Within ωB97M-V/SMD//B3LYP-D4, Ge–O bond scission by HF in water for GeH2(GeH3)–OH (a cluster model of Ge) (extra explicit waters: 3, etchant: 1 M, mechanism: associative) (remark: this method missed its lab check) is found to have a gas-phase electronic part of the Gibbs energy barrier at 25 °C of 42.0 kJ/mol, a continuum solvation part of the Gibbs energy barrier at 25 °C of -28.7 kJ/mol and a zero-point part of the Gibbs energy barrier at 25 °C of 0.9 kJ/mol.

the cleavage of the Si–O bond by aqueous HF2⁻ in the Si(OH)2F-OSiH3 cluster model of SiO2 (associative path, 1 extra explicit water, 1 M etchant) was studied in ωB97M-V/SMD//B3LYP-D4 (remark: this method missed its lab check; with so few waters the barrier may be far off), where its gas-phase electronic part of the Gibbs energy barrier at 25 °C equals -100.3 kJ/mol, its continuum solvation part of the Gibbs energy barrier at 25 °C equals 68.2 kJ/mol, its zero-point part of the Gibbs energy barrier at 25 °C equals 12.7 kJ/mol, its thermal enthalpy part of the Gibbs energy barrier at 25 °C equals -2.0 kJ/mol and its entropic (-TΔS) part of the Gibbs energy barrier at 25 °C equals 53.0 kJ/mol.

the wet-chemical oxidation of the Ge-H bond of GeH3-H by H2O2 with added HCl in aqueous solution (3 additional explicit water molecules, 1 M preassociated etchant, single-step oxidation) was studied in ωB97M-V/SMD//B3LYP-D4 (remark: this method missed its lab check; B3LYP-D4 and ωB97M-V disagree, so the saddle may be misplaced; probably too high, as this functional overestimates saddles with a long O-O bond; ωB97M-V's barriers for Ge and SiGe are far above those from measured etch rates), where its gas-phase electronic part of the Gibbs energy barrier at 25 °C equals 92.8 kJ/mol, its continuum solvation part of the Gibbs energy barrier at 25 °C equals 8.7 kJ/mol, its zero-point part of the Gibbs energy barrier at 25 °C equals -6.3 kJ/mol, its thermal enthalpy part of the Gibbs energy barrier at 25 °C equals 2.4 kJ/mol and its entropic (-TΔS) part of the Gibbs energy barrier at 25 °C equals 35.3 kJ/mol.

aqueous In-N scission with F⁻ as the etching species (In(NH2)2(NH3)-NHIn(NH2)2(NH3) cluster for InN) (1 M etchant, 3 more waters treated explicitly, bond from the metal to the incoming group forms first) was studied in ωB97M-V/SMD//B3LYP-D4 (remark: this method missed its lab check; the metal has fewer neighbors than in many solids, so may react far more easily than its film; the metal may hold too few waters; ωB97M-V's barriers on metals are below measured ones; forms with a further bridge, which can be much lower, were left out), where its gas-phase electronic part of the Gibbs energy barrier at 25 °C equals 128.7 kJ/mol, its continuum solvation part of the Gibbs energy barrier at 25 °C equals -74.4 kJ/mol, its zero-point part of the Gibbs energy barrier at 25 °C equals -7.7 kJ/mol, its thermal enthalpy part of the Gibbs energy barrier at 25 °C equals 2.4 kJ/mol and its entropic (-TΔS) part of the Gibbs energy barrier at 25 °C equals -5.8 kJ/mol.

Within ωB97M-V/SMD//B3LYP-D4, the aqueous cleavage of the In-P bond of In(OH)2(H2O)-PH2 (a cluster model of InP) by HF (4 further explicit waters, etchant at 1 mol/L, a path on which the metal first binds the new group) (remark: this method missed its lab check; the metal has fewer neighbors than in many solids, so may react far more easily than its film; the metal may hold too few waters; ωB97M-V's barriers on metals are below measured ones) is found to have a gas-phase electronic part of the Gibbs energy barrier at 25 °C of 131.8 kJ/mol, a continuum solvation part of the Gibbs energy barrier at 25 °C of -36.9 kJ/mol, a zero-point part of the Gibbs energy barrier at 25 °C of -14.0 kJ/mol, a thermal enthalpy part of the Gibbs energy barrier at 25 °C of -2.1 kJ/mol and an entropic (-TΔS) part of the Gibbs energy barrier at 25 °C of 4.4 kJ/mol.

the aqueous cleavage of the Si-O bond of Si-OH at a corner of the cube Si8O12, whose other corners bear H (a cluster model of SiO2) by acid hydrolysis with H3O⁺ (extra explicit waters: 3, etchant: 1 M, mechanism: associative) was studied in ωB97M-V/SMD//B3LYP-D4 (remark: this method missed its lab check; probably too high, as the hydronium must stay beside the bond), where its gas-phase electronic part of the Gibbs energy barrier at 25 °C equals 4.5 kJ/mol, its continuum solvation part of the Gibbs energy barrier at 25 °C equals 23.4 kJ/mol, its zero-point part of the Gibbs energy barrier at 25 °C equals 6.2 kJ/mol, its thermal enthalpy part of the Gibbs energy barrier at 25 °C equals -1.2 kJ/mol and its entropic (-TΔS) part of the Gibbs energy barrier at 25 °C equals 58.9 kJ/mol.

the aqueous-phase Si-Si bond-breaking reaction of HF with Si(OH)3-Si(SiH3)2GeH3 (a model compound for SiGe) (extra explicit waters: 3, etchant: 1 M, mechanism: associative) was studied in ωB97M-V/SMD//B3LYP-D4 (remark: this method missed its lab check), where its gas-phase electronic part of the Gibbs energy barrier at 25 °C equals 5.5 kJ/mol, its continuum solvation part of the Gibbs energy barrier at 25 °C equals -19.2 kJ/mol, its zero-point part of the Gibbs energy barrier at 25 °C equals 11.1 kJ/mol, its thermal enthalpy part of the Gibbs energy barrier at 25 °C equals -1.9 kJ/mol and its entropic (-TΔS) part of the Gibbs energy barrier at 25 °C equals 54.2 kJ/mol.

the aqueous cleavage of the Si-O bond of Si(NH2)2(OH)-OSiH3 (a cluster model of silicon oxynitride) by F⁻ with NH4⁺ (3 further explicit waters, etchant at 1 mol/L, its parts already together, associative path) was studied in ωB97M-V/SMD//B3LYP-D4 (remark: this method missed its lab check; probably overstates the barrier, as another protonated group would leave first), where its gas-phase electronic part of the Gibbs energy barrier at 25 °C equals 178.1 kJ/mol, its continuum solvation part of the Gibbs energy barrier at 25 °C equals -90.1 kJ/mol, its zero-point part of the Gibbs energy barrier at 25 °C equals -11.4 kJ/mol, its thermal enthalpy part of the Gibbs energy barrier at 25 °C equals 1.7 kJ/mol and its entropic (-TΔS) part of the Gibbs energy barrier at 25 °C equals -5.0 kJ/mol.

the aqueous cleavage of the Si-H bond of Si-H at a corner of a ten-atom cage cut from silicon and capped with H, as on a (111) face (a cluster model of silicon) by OH⁻ with N(CH3)4⁺ (associative mechanism, 3 additional explicit waters, preformed etchant complex at 1 mol/L) was studied in ωB97M-V/SMD//B3LYP-D4 (remark: this method missed its lab check), where its gas-phase electronic part of the Gibbs energy barrier at 25 °C equals -30.5 kJ/mol, its continuum solvation part of the Gibbs energy barrier at 25 °C equals 39.4 kJ/mol, its zero-point part of the Gibbs energy barrier at 25 °C equals 2.6 kJ/mol, its thermal enthalpy part of the Gibbs energy barrier at 25 °C equals -0.1 kJ/mol and its entropic (-TΔS) part of the Gibbs energy barrier at 25 °C equals 58.8 kJ/mol.

the aqueous cleavage of the Ti-N bond of Ti(OOH)(OH)2-NHTi(OH)3 (a cluster model of titanium nitride in peroxide) by OH⁻ (3 extra explicit H2O, [etchant] = 1 M, hydrolysis pathway) was studied in ωB97M-V/SMD//B3LYP-D4 (remark: this method missed its lab check; the metal has fewer neighbors than in many solids, so may react far more easily than its film; the metal may hold too few waters; ωB97M-V's barriers on metals are below measured ones; forms with a further bridge, which can be much lower, were left out), where its gas-phase electronic part of the Gibbs energy barrier at 25 °C equals 16.4 kJ/mol, its zero-point part of the Gibbs energy barrier at 25 °C equals -12.5 kJ/mol, its thermal enthalpy part of the Gibbs energy barrier at 25 °C equals 1.8 kJ/mol and its entropic (-TΔS) part of the Gibbs energy barrier at 25 °C equals -5.2 kJ/mol.

the aqueous cleavage of the Sn-O bond of Sn(OH)3-OSn(OH)2CH3 (a cluster model of a tin-oxo resist) by HF2⁻ (3 further explicit waters, etchant at 1 mol/L, a path on which the metal first binds the new group) was studied in ωB97M-V/SMD//B3LYP-D4 (remark: this method missed its lab check; the metal has fewer neighbors than in many solids, so may react far more easily than its film; the metal may hold too few waters; ωB97M-V's barriers on metals are below measured ones; forms with a further bridge, which can be much lower, were left out), where its gas-phase electronic part of the Gibbs energy barrier at 25 °C equals 69.9 kJ/mol, its continuum solvation part of the Gibbs energy barrier at 25 °C equals -33.1 kJ/mol, its zero-point part of the Gibbs energy barrier at 25 °C equals 2.9 kJ/mol, its thermal enthalpy part of the Gibbs energy barrier at 25 °C equals -2.9 kJ/mol and its entropic (-TΔS) part of the Gibbs energy barrier at 25 °C equals 6.0 kJ/mol.

the oxidative attack of H2SO5 on the Si–Si bond of SiH(OH)2–SiH3 (a cluster representing silicon) in water (3 additional explicit water molecules, 1 M preassociated etchant, single-step oxidation) was studied in ωB97M-V/SMD//B3LYP-D4 (remark: this method missed its lab check), where its gas-phase electronic part of the Gibbs energy barrier at 25 °C equals -23.3 kJ/mol, its continuum solvation part of the Gibbs energy barrier at 25 °C equals 53.0 kJ/mol, its zero-point part of the Gibbs energy barrier at 25 °C equals -2.6 kJ/mol, its thermal enthalpy part of the Gibbs energy barrier at 25 °C equals -1.8 kJ/mol and its entropic (-TΔS) part of the Gibbs energy barrier at 25 °C equals 55.5 kJ/mol.

Within ωB97M-V/SMD//B3LYP-D4, Si-C scission in Si(OH)3-C2H5 by H3O⁺-mediated hydrolysis in water, modelling a low-k film before or after plasma exposure (dissociative mechanism, 3 additional explicit waters, etchant concentration 1 mol/L) (remark: this method missed its lab check; probably too high, as the hydronium must stay beside the bond) is found to have a gas-phase electronic part of the Gibbs energy barrier at 25 °C of 59.4 kJ/mol, a continuum solvation part of the Gibbs energy barrier at 25 °C of 52.4 kJ/mol, a zero-point part of the Gibbs energy barrier at 25 °C of 2.2 kJ/mol, a thermal enthalpy part of the Gibbs energy barrier at 25 °C of -4.4 kJ/mol and an entropic (-TΔS) part of the Gibbs energy barrier at 25 °C of 61.5 kJ/mol.

Within ωB97M-V/SMD//B3LYP-D4, aqueous cleavage of the Si-P bond in SiF3-PH2 (cluster model of phosphorus-doped silicon) by HF2⁻ (extra explicit waters: 3, etchant: 1 M, mechanism: associative) (remark: this method missed its lab check; rough, as its top isn't a saddle) is found to have a gas-phase electronic part of the Gibbs energy barrier at 25 °C of -16.9 kJ/mol, a continuum solvation part of the Gibbs energy barrier at 25 °C of 0.2 kJ/mol, a zero-point part of the Gibbs energy barrier at 25 °C of 3.7 kJ/mol, a thermal enthalpy part of the Gibbs energy barrier at 25 °C of 4.7 kJ/mol and an entropic (-TΔS) part of the Gibbs energy barrier at 25 °C of 41.7 kJ/mol.

neutral Zn–Te bond hydrolysis in Zn(OH)(H2O)2–TeH (ZnTe cluster model) in water (extra explicit H2O: 3, medium: pure water, reaction: hydrolysis) was studied in ωB97M-V/SMD//B3LYP-D4 (remark: this method missed its lab check; the vibrations don't confirm a saddle; the metal has fewer neighbors than in many solids, so may react far more easily than its film; the metal may hold too few waters; ωB97M-V's barriers on metals are below measured ones), where its gas-phase electronic part of the Gibbs energy barrier at 25 °C equals 87.9 kJ/mol, its continuum solvation part of the Gibbs energy barrier at 25 °C equals -37.9 kJ/mol, its zero-point part of the Gibbs energy barrier at 25 °C equals -2.7 kJ/mol, its thermal enthalpy part of the Gibbs energy barrier at 25 °C equals -1.1 kJ/mol and its entropic (-TΔS) part of the Gibbs energy barrier at 25 °C equals 1.1 kJ/mol.

Within ωB97M-V/SMD//B3LYP-D4, OH⁻ attack on Si(OH)3-F in water leading to Si–F cleavage (extra explicit waters: 2, etchant: 1 M, mechanism: associative) (remark: this method missed its lab check) is found to have a gas-phase electronic part of the Gibbs energy barrier at 25 °C of 31.0 kJ/mol, a continuum solvation part of the Gibbs energy barrier at 25 °C of 13.1 kJ/mol, a zero-point part of the Gibbs energy barrier at 25 °C of -1.6 kJ/mol, a thermal enthalpy part of the Gibbs energy barrier at 25 °C of -5.5 kJ/mol and an entropic (-TΔS) part of the Gibbs energy barrier at 25 °C of 13.0 kJ/mol.

Within ωB97M-V/SMD//B3LYP-D4, Si-C bond scission in Si(OH)2F-CH3 (low-k SiCOH cluster model) by aqueous F⁻ in the presence of NH4⁺ (associative mechanism, 3 additional explicit waters, preformed etchant complex at 1 mol/L) (remark: this method missed its lab check) is found to have a gas-phase electronic part of the Gibbs energy barrier at 25 °C of 113.7 kJ/mol, a continuum solvation part of the Gibbs energy barrier at 25 °C of -2.5 kJ/mol, a zero-point part of the Gibbs energy barrier at 25 °C of 1.6 kJ/mol, a thermal enthalpy part of the Gibbs energy barrier at 25 °C of -2.8 kJ/mol and an entropic (-TΔS) part of the Gibbs energy barrier at 25 °C of 59.1 kJ/mol.

Within ωB97M-V/SMD//B3LYP-D4, GeH2(OH)-GeH3 + HF + H3O⁺ in water, Ge-Ge bond cleavage (cluster model of germanium) (1 M pre-complexed etchant, +3 explicit H2O, direct reaction, no adduct formed) (remark: this method missed its lab check; ωB97M-V's barriers for Ge and SiGe are far above those from measured etch rates) is found to have a gas-phase electronic part of the Gibbs energy barrier at 25 °C of 140.0 kJ/mol, a continuum solvation part of the Gibbs energy barrier at 25 °C of -47.0 kJ/mol, a zero-point part of the Gibbs energy barrier at 25 °C of 8.4 kJ/mol, a thermal enthalpy part of the Gibbs energy barrier at 25 °C of 0.2 kJ/mol and an entropic (-TΔS) part of the Gibbs energy barrier at 25 °C of 52.3 kJ/mol.

the aqueous cleavage of the Cd-S bond of Cd(OH)(H2O)2-SH (a cluster model of CdS) by acid hydrolysis with H3O⁺ (3 further explicit waters, etchant at 1 mol/L, hydrolysis) was studied in ωB97M-V/SMD//B3LYP-D4 (remark: this method missed its lab check; the metal has fewer neighbors than in many solids, so may react far more easily than its film; the metal may hold too few waters; ωB97M-V's barriers on metals are below measured ones), where its gas-phase electronic part of the Gibbs energy barrier at 25 °C equals 92.7 kJ/mol, its continuum solvation part of the Gibbs energy barrier at 25 °C equals -36.7 kJ/mol, its zero-point part of the Gibbs energy barrier at 25 °C equals -3.4 kJ/mol, its thermal enthalpy part of the Gibbs energy barrier at 25 °C equals -1.2 kJ/mol and its entropic (-TΔS) part of the Gibbs energy barrier at 25 °C equals 1.8 kJ/mol.

Within ωB97M-V/SMD//B3LYP-D4, the aqueous oxidation of the Si-H bond of Si-H at a corner of a ten-atom cage cut from silicon and capped with H, as on a (111) face (a cluster model of silicon) by H2O2 with HF (3 additional explicit water molecules, 1 M preassociated etchant, single-step oxidation) (remark: this method missed its lab check) is found to have a gas-phase electronic part of the Gibbs energy barrier at 25 °C of 94.0 kJ/mol, a continuum solvation part of the Gibbs energy barrier at 25 °C of 2.3 kJ/mol, a zero-point part of the Gibbs energy barrier at 25 °C of -4.2 kJ/mol, a thermal enthalpy part of the Gibbs energy barrier at 25 °C of 2.2 kJ/mol and an entropic (-TΔS) part of the Gibbs energy barrier at 25 °C of 50.5 kJ/mol.

water attack facilitated by H3PO4(aq) on the SiN_x model cluster Si(NHSiH3)2(NH2)-NH2 with rupture of the Si–N bond (extra explicit waters: 3, etchant: 1 M, mechanism: associative) was studied in ωB97M-V/SMD//B3LYP-D4 (remark: this method missed its lab check; another of the molecules may react from a side branch more easily; ωB97M-V's Si-N barriers are far below those from measured etch rates), where its gas-phase electronic part of the Gibbs energy barrier at 25 °C equals 122.9 kJ/mol, its continuum solvation part of the Gibbs energy barrier at 25 °C equals -78.2 kJ/mol, its zero-point part of the Gibbs energy barrier at 25 °C equals 2.7 kJ/mol, its thermal enthalpy part of the Gibbs energy barrier at 25 °C equals -5.0 kJ/mol and its entropic (-TΔS) part of the Gibbs energy barrier at 25 °C equals 8.5 kJ/mol.

Within ωB97M-V/SMD//B3LYP-D4, Si–Si bond rupture on H₂O attack in aqueous medium (silicon represented by the cluster SiH(SiH3)2–SiH3) (6 additional explicit water molecules, pure water, associative mechanism) (remark: this method missed its lab check) is found to have a gas-phase electronic part of the Gibbs energy barrier at 25 °C of 138.3 kJ/mol, a continuum solvation part of the Gibbs energy barrier at 25 °C of -51.0 kJ/mol, a zero-point part of the Gibbs energy barrier at 25 °C of 2.3 kJ/mol, a thermal enthalpy part of the Gibbs energy barrier at 25 °C of -2.4 kJ/mol and an entropic (-TΔS) part of the Gibbs energy barrier at 25 °C of 52.9 kJ/mol.

Within ωB97M-V/SMD//B3LYP-D4, the aqueous cleavage of the Si-Ge bond of SiH(GeH3)(SiH3)-GeH3 (a cluster model of SiGe) by OH⁻ (3 further explicit waters, etchant at 1 mol/L, associative path) (remark: this method missed its lab check; ωB97M-V's barriers for Ge and SiGe are far above those from measured etch rates) is found to have a gas-phase electronic part of the Gibbs energy barrier at 25 °C of -91.8 kJ/mol, a continuum solvation part of the Gibbs energy barrier at 25 °C of 76.2 kJ/mol, a zero-point part of the Gibbs energy barrier at 25 °C of 10.9 kJ/mol, a thermal enthalpy part of the Gibbs energy barrier at 25 °C of -2.3 kJ/mol and an entropic (-TΔS) part of the Gibbs energy barrier at 25 °C of 59.0 kJ/mol.